With PBEsol, we obtain for CuAgRh [P3m1] a crystal density of 10.94 g cm⁻³, an avg. NN distance rNN of 2.613 Å, a lattice parameter a of 2.701 Å, a unit-cell parameter c of 6.592 Å and a mean bond length between the Rh site and its 12 nearest neighbours of 2.701 Å.
Calculations on ordered Ga0.75Al0.25As [P3m1] with PBEsol yield a crystal density of 4.887 g cm⁻³, an avg. NN distance rNN of 2.451 Å, a lattice parameter a of 3.996 Å, a unit-cell parameter c of 13.16 Å and a mean bond length between the As site and its 4 nearest neighbours of 2.454 Å.
Calculations on CuPbPF [P4/mmm] with r2SCAN yield a crystal density of 7.063 g cm⁻³, an avg. NN distance rNN of 2.292 Å, a lattice parameter a of 4.056 Å, a unit-cell parameter c of 4.584 Å and a mean bond length between the Pb site and its 2 nearest neighbours of 2.292 Å.
With PBE, we obtain for In3Al2As4Bi [R3m] a crystal density of 5.210 g cm⁻³, an avg. NN distance rNN of 2.614 Å, a lattice parameter a of 4.315 Å, a unit-cell parameter c of 53.79 Å and a mean bond length between the Bi site and its 4 nearest neighbours of 2.828 Å.
With PBEsol, we obtain for VHfS4 [P21/m] a crystal density of 5.675 g cm⁻³, an avg. NN distance rNN of 2.435 Å, a lattice parameter a of 6.750 Å, a length of lattice vector b of 3.553 Å, a unit-cell parameter c of 9.069 Å and a β (conventional cell) of 105.8 deg.
With PBE, we obtain for TlEuSSe [R3m] a crystal density of 6.681 g cm⁻³, an avg. NN distance rNN of 2.973 Å, a lattice parameter a of 4.250 Å, a unit-cell parameter c of 22.28 Å and a mean bond length between the Eu site and its 6 nearest neighbours of 2.904 Å.
Calculations on PbAl2Mn2Si [P4mm] with LDA yield a crystal density of 7.184 g cm⁻³, an avg. NN distance rNN of 2.494 Å, a lattice parameter a of 3.966 Å, a unit-cell parameter c of 5.867 Å and a mean bond length between the Si site and its 9 nearest neighbours of 2.636 Å.
With PBEsol, we obtain for Al2Mo [Fm-3m] a crystal density of 4.550 g cm⁻³, an avg. NN distance rNN of 2.609 Å, a lattice parameter a of 6.026 Å and a mean bond length between the Mo site and its 8 nearest neighbours of 2.609 Å.
With r2SCAN, we obtain for Zr2CN [R-3m] a crystal density of 6.874 g cm⁻³ and an avg. NN distance rNN of 2.322 Å.
With PBEsol, we obtain for YLi3 [Fm-3m] a crystal density of 2.005 g cm⁻³, an avg. NN distance rNN of 3.090 Å, a lattice parameter a of 7.137 Å and a mean bond length between the Li site and its 8 nearest neighbours of 3.090 Å.
With PBE, we obtain for fluorite-type SiO2 [Fm-3m] a crystal density of 4.146 g cm⁻³, an avg. NN distance rNN of 1.984 Å, a lattice parameter a of 4.583 Å and a shortest interatomic distance involving Si of 1.984 Å. In the lab, SiO2 (phase not stated) shows a density of 2.65 g/cm³ (crystalline).
Calculations on FeBa2Te3 [P-6] with PBEsol yield a crystal density of 4.146 g cm⁻³, an avg. NN distance rNN of 2.815 Å, a lattice parameter a of 8.153 Å, a unit-cell parameter c of 4.963 Å and a mean bond length between the Fe site and its 3 nearest neighbours of 2.530 Å.
With PBEsol, we obtain for AlScS2Se [P2/m] a crystal density of 3.339 g cm⁻³, an avg. NN distance rNN of 2.435 Å, a lattice parameter a of 3.927 Å, a length of lattice vector b of 3.465 Å, a unit-cell parameter c of 7.971 Å and a β (conventional cell) of 99.62 deg.
With PBEsol, we obtain for zincblende zinc selenide [F-43m] (-1.2% uniaxial strain along [110]) a crystal density of 5.376 g cm⁻³, an avg. NN distance rNN of 2.435 Å, a smallest first-neighbour distance of selenium of 2.435 Å, a distance from Se to its farthest first-shell neighbor of 2.440 Å and a strain averaged over the two transverse directions of 0.357 %. When unstrained ZnSe (zincblende, F-43m) is measured, the density is 5.27 g/cm³.
Calculations on bismuth antimonide [Fm-3m] with PBEsol yield a crystal density of 8.801 g cm⁻³, an avg. NN distance rNN of 3.148 Å, a lattice parameter a of 6.296 Å and a shortest interatomic distance involving Bi of 3.148 Å. Experiment gives BiSb (R-3m) a density of 8.392 g/cm³ (284.15 K, specific gravity of Bi-Sb alloy).
Calculations on PbSi5C3Ge3 [Pm] with PBEsol yield a crystal density of 5.107 g cm⁻³, an avg. NN distance rNN of 2.081 Å, a lattice parameter a of 8.044 Å, a length of lattice vector b of 3.042 Å, a unit-cell parameter c of 8.360 Å and a β (conventional cell) of 107.0 deg.
Calculations on ordered W0.5Mo0.5N [P-3m1] with PBEsol yield a crystal density of 12.92 g cm⁻³, an avg. NN distance rNN of 2.166 Å, a lattice parameter a of 2.832 Å, a unit-cell parameter c of 5.696 Å and a mean bond length between the W site and its 6 nearest neighbours of 2.164 Å.
Calculations on HfFe2BaO6 [P4/mmm] with PBEsol yield a crystal density of 8.307 g cm⁻³, an avg. NN distance rNN of 2.008 Å, a lattice parameter a of 3.746 Å, a unit-cell parameter c of 7.458 Å and a mean bond length between the Hf site and its 12 nearest neighbours of 2.485 Å.
With LDA, we obtain for NiRuZr2Si2 [R-3m] a crystal density of 6.535 g cm⁻³, an avg. NN distance rNN of 2.486 Å, a lattice parameter a of 3.914 Å, a unit-cell parameter c of 22.89 Å and a mean bond length between the Zr site and its 7 nearest neighbours of 2.704 Å.
With PBEsol, we obtain for NaLiSe2 [P3m1] (P3m1 order with 25% unlike pairs) a crystal density of 3.553 g cm⁻³, an avg. NN distance rNN of 2.655 Å, a lattice parameter a of 4.421 Å and a unit-cell parameter c of 20.75 Å.
Calculations on Hf2PbSrO6 [P4/mmm] with PBEsol yield a crystal density of 9.002 g cm⁻³, an avg. NN distance rNN of 2.216 Å, a lattice parameter a of 4.100 Å, a unit-cell parameter c of 8.205 Å and a mean bond length between the Hf site and its 6 nearest neighbours of 2.051 Å.
With PBE, we obtain for ordered Cd0.5Zn0.5Se [P-4m2] a crystal density of 5.247 g cm⁻³, an avg. NN distance rNN of 2.546 Å, a lattice parameter a of 4.201 Å, a unit-cell parameter c of 6.021 Å and a shortest interatomic distance involving Cd of 2.668 Å.
Calculations on GaSc2Y2N5 [C2/m] with r2SCAN yield a crystal density of 5.414 g cm⁻³, an avg. NN distance rNN of 2.189 Å, a lattice parameter a of 10.91 Å, a length of lattice vector b of 3.319 Å, a unit-cell parameter c of 8.022 Å and a β (conventional cell) of 120.6 deg.
With PBE+D3(BJ), we obtain for Ca2P [R-3m] a crystal density of 1.883 g cm⁻³, an avg. NN distance rNN of 2.807 Å, a lattice parameter a of 4.157 Å, a unit-cell parameter c of 19.64 Å and a mean bond length between the P site and its 6 nearest neighbours of 2.807 Å.